First-principles data

DFT-PBEsol predicts that a (110) film of Ba2Zn (about 12 Å thick) has a calculated band gap of 0.00 eV.
hybrid DFT (HSE06) predicts that a (001)-oriented surface of Zr4N5 in C2/m, no. 12 (film thickness 13.6 Å) has a calculated band gap of 0.00 eV.
N12-SX gives a (010)-oriented surface of Hg4MgSeTe4 in Imm2, no. 44 (film thickness 9.1 Å) (remark: doubtful: the cells may differ in a second way, such as a distortion that only some of them made, so their differences needn't come from the stated change) a calculated band gap of 1.24 eV.
sX-LDA gives Hg2Cd3ZnS4Se2 in P1, no. 1 a calculated band gap of 1.03 eV.
HISS gives SnWV in I4/mmm, no. 139 a calculated band gap of 0.00 eV.
HSE06@PBE gives GaInSe2 in P3m1, no. 156 a calculated band gap of 1.14 eV.
HSE03 predicts that Zr5NbC5 in C2/m has a calculated band gap of 0.00 eV.
hybrid DFT (HSE06) predicts that a (010)-oriented surface of Ga3In2P4As in Cm, no. 8 (film thickness 8.0 Å) has a calculated band gap of 1.87 eV.
hybrid DFT (HSE06) predicts that a (10-11)-oriented surface of In2Ta3Se6 in R32, no. 155 (film thickness 10.1 Å) has a calculated band gap of 0.00 eV.
hybrid DFT (HSE06) predicts that Sn7CdO8 in Pmm2, no. 25 has a calculated band gap of 0.00 eV.
DFT (r2SCAN) gives BiNiSr2O6 in I4/mmm, no. 139 a calculated band gap of 0.00 eV.
HISS gives Mo3NbTa2 in P4/mmm, no. 123 a calculated band gap of 0.00 eV.
GAM gives W4Zn3MgO16 in C2, no. 5 a calculated band gap of 3.14 eV.
DFT-PBEsol predicts that IrMnCaO4 in P2/m, no. 10 has a calculated band gap of 0.00 eV.
DFT-PBEsol predicts that a (101)-oriented surface of Al2BaGe2 in I4/mmm, no. 139 (film thickness 16.1 Å) has a calculated band gap of 0.00 eV.
hybrid DFT (HSE06) gives NbTiZrN3 in C2/c, no. 15 a calculated band gap of 0.00 eV.